Simulation summary

[r²SCAN] AuBiS2 (space group R-3m): crystal density = 6.824 g/cc, mean nearest-neighbour (NN) spacing = 2.410 Å, unit-cell parameter a = 4.219 Å, cell length c = 22.26 Å, average Au-site bond length (2 nearest neighbors) = 2.270 Å